crystal; symmetry; case; functional; remark; smallest-magnitude principal value of the ⁸⁹Y hyperfine tensor [MHz]; yttrium-89 principal hyperfine coupling of intermediate magnitude [MHz]; ⁸⁹Y principal hyperfine coupling constant (largest in magnitude) [MHz]
cubic Y2O3; Ia-3, #206; Sn_Y, charge -2, spin 1/2, on the Y site with 6 O at a mean 2.28 Å, about C3 symmetry, nucleus: Y with 6 O at 2.21 to 2.36 Å, 3.56 Å from the atom with the most spin, mean of 3 alike; HSE06 hybrid DFT; "this charge is never the stable one; the isotropic part lacks core polarization"; -3.63; -4.03; -8.33